crystal & symmetry & case & theory & remark & result \\
\hline
rhombohedral Sn$_2$TeAt$_2$ & R$\bar{3}$m, #166 & - & r²SCAN+rVV10 & - & volume 38 Å³/atom \\
monoclinic La$_2$Ru$_2$Ga & C2/c, #15 & ruthenium-99 Mössbauer spectra & r2SCAN & - & δ$_{IS}$ (Ru, rel. to Ru metal) -0.11 mm/s; Ru quadrupole coupling constant -0.93 mm/s; EFG V$_{zz}$ (Ru) -12.0 ×10²¹ V/m²; EFG asymmetry parameter η at the Ru site 0.76 \\
TaNb2Rh & Ama2 & - & r2SCAN & - & interband ε$_2$ at 0.5 eV 97; interband ε$_2$ at 0.75 eV 77; interband ε$_2$ at 1 eV 58; interband ε$_2$ at 1.25 eV 52; interband ε$_2$ at 1.5 eV 53; interband ε$_2$ at 2 eV 36 \\
cubic MoFe$_4$Rh & F$\bar{4}$3m, #216 & - & r2SCAN & metallic, and in good metals electrons carry most of the heat & bulk modulus divided by modulus of rigidity 2.47; longitudinal speed of sound 5.65 km s⁻¹; transverse sound velocity 2.90 km s⁻¹; average sound velocity 3.24 km s⁻¹; θ$_D$ 415 K; minimum lattice thermal conductivity 1.2 W m-1 K-1 \\
cubic Rb$_2$CaMnF$_6$ & Fm$\bar{3}$m, #225 & - & r²SCAN+U & - & valence-band effective DOS at 300 K 1.6e+21 per cm³; ΔE to next VB (same spin) 0.00 eV \\
TiBi4 & P4/mcc & - & r²SCAN+rVV10 & - & bulk elastic modulus 36 GPa \\
Sc5S2 & C2/c & - & r2SCAN & - & mean atoms-in-molecules (AIM) charge on S -1.89 e \\
monoclinic copper(II) selenite (CuSeO$_3$) & P2$_1$/c, #14 & - & r2SCAN & - & calculated direct gap E$_g$^dir 1.32 eV \\
tetragonal Mg$_3$Au$_2$Sn & P4/mmm, #123 & - & r2SCAN & metallic, and in good metals electrons carry most of the heat & bulk modulus divided by modulus of rigidity 4.01; longitudinal speed of sound 3.34 km s⁻¹; transverse sound velocity 1.45 km s⁻¹; average sound velocity 1.63 km s⁻¹; θ$_D$ 181 K; minimum lattice thermal conductivity 0.48 W m-1 K-1 \\
orthorhombic NbNiRuRh & Pmmm, #47 & - & r2SCAN & - & EFG V$_{zz}$ (Rh) 4.24 ×10²¹ V/m²; EFG asymmetry parameter η at the Rh site 0.61 \\
orthorhombic CsK$_2$PtO$_2$ & Pnnm, #58 & - & r²SCAN+rVV10 shifted to the HSE06 gap & - & index of refraction along a at a wavelength of 589 nm 1.92; refractive index along the b axis at 589 nm 2.01; refractive index n$_c$ at 589 nm 1.86 \\
monoclinic PbV$_6$O$_{11}$ & C2/m, #12 & - & r²SCAN+U & - & partial DOS of Pb 6s states at E$_F$ per eV and Pb atom 0.00; partial DOS of Pb 6p states at E$_F$ per eV and Pb atom 0.006; partial DOS of V 3d states at E$_F$ per eV and V atom 0.17; partial DOS of O 2p states at E$_F$ per eV and O atom 0.026 \\
HfRhP & Pnma & - & r2SCAN & - & σ$_{abs}$/V for a small spherical nanoparticle in water at λ = 400–700 nm 11 μm²/μm³; σ$_{abs}$/V for a small spherical nanoparticle in water at λ = 700–1350 nm 2.4 μm²/μm³ \\
orthorhombic RbAuUTe$_3$ & Cmcm, #63 & - & r²SCAN+rVV10 & - & net magnetic moment μ 0.0 μB/atom \\
orthorhombic ZrTaGa & Ima2, #46 & - & r2SCAN & - & density of states at the Fermi energy 0.41 per eV per atom \\
HfZnGa & Imma & - & r2SCAN & - & EFG V$_{zz}$ (Zn) 3.57 ×10²¹ V/m²; EFG asymmetry parameter η at the Zn site 0.61; size of the Zn NMR quadrupolar coupling C$_Q$ 10.5 MHz; Zn NQR frequency ν$_{NQR}$ (highest line) 2.97 MHz; EFG V$_{zz}$ (Ga) 5.81 ×10²¹ V/m²; EFG asymmetry parameter η at the Ga site 0.38 \\